CsCl-type CoFe, germanium atom occupying a cobalt lattice site (Ge_{Co}), 1 in every 16 substituted; PBEsol; lattice constant a 2.805 Å; mean distance from the doped site to its 8 nearest neighbours 2.459 Å; change in volume per atom 0.357 %
ordered WVS₃.₅Se₀.₅ in P3m1, trigonal, chlorine atom occupying a sulfur lattice site (Cl_{S}) (site 6 of 7), 1 in every 21 substituted; rVV10; lattice constant a 3.229 Å; lattice constant c 24.76 Å; mean distance from the doped site to its 3 nearest neighbours 2.447 Å; change in volume per atom 0.083 %